Simulation summary

Within HSE06, C incorporated on the Si sublattice (site 1 of 7) in ordered Sn0.25Ge0.3125Si0.4375 (Cm, #8) (1 out of 14) (remark: doubtful: it includes the strain energy of another functional's geometry) is found to have a substitution energy of 2.35 eV.